{"formula": "MnS", "sg": "P63/mmc", "xc": "DFT-PBEsol", "remark": "not the ground state", "density of states N(E) averaged over approximately EF ± 0.2 eV [states/eV per atom]": 0.621, "spin polarisation near the Fermi level [%]": -20.83, "highest spin moment of any atom [μ_B]": 1.933, "expt.": "MnS (α, Fm-3m): ordered moment 5 μB (for Mn, 4.2 K)"}
{"formula": "hexagonal Ti3Sn", "xc": "DFT-PBEsol", "density of states N(E) averaged over approximately EF ± 0.2 eV [states/eV per atom]": 1.029, "Tm [K]": 1788, "expt.": "melting point 1663 °C, or 1936 K"}
{"formula": "RhCu3", "sg": "Cmme", "case": "on the lattice of CoCu3", "xc": "vdW-DF", "density of states N(E) averaged over approximately EF ± 0.2 eV [states/eV per atom]": 0.744}
{"formula": "tetragonal ordered TiTa0.5Nb0.5Ru2", "sg": "P4/mmm", "case": "+2% biaxial strain in the (001) plane", "xc": "DFT-PBE", "density of states N(E) averaged over approximately EF ± 0.2 eV [states/eV per atom]": 0.862}
{"formula": "Fe3CoPtNi", "sg": "P4mm", "case": "+0.5% biaxial strain in the (001) plane", "xc": "DFT-PBEsol", "density of states N(E) averaged over approximately EF ± 0.2 eV [states/eV per atom]": 0.966, "spin polarisation near the Fermi level [%]": -64.14, "highest spin moment of any atom [μ_B]": 2.771, "strain energy [meV atom⁻¹]": 0.251, "average in-plane stress (tensile positive) [GPa]": 0.798}
{"formula": "2H-niobium disulphide", "case": "at 4 GPa", "xc": "rev-vdW-DF2", "density of states N(E) averaged over approximately EF ± 0.2 eV [states/eV per atom]": 0.867}
{"formula": "Cu2SSe", "sg": "P-6m2", "xc": "r2SCAN+rVV10", "density of states N(E) averaged over approximately EF ± 0.2 eV [states/eV per atom]": 0.695, "mean Fermi speed [10⁵ m/s]": 4.389, "single-crystal elastic constant C11 [GPa]": 134.5, "single-crystal elastic constant C12 [GPa]": 108.4, "single-crystal elastic constant C13 [GPa]": 93.10, "single-crystal elastic constant C33 [GPa]": 136.8}
{"formula": "HfCrN2", "sg": "P4/mmm", "xc": "DFT-PBE", "density of states N(E) averaged over approximately EF ± 0.2 eV [states/eV per atom]": 0.353, "mean Fermi speed [10⁵ m/s]": 5.677, "spin polarisation near the Fermi level [%]": 26.98, "highest spin moment of any atom [μ_B]": 2.498}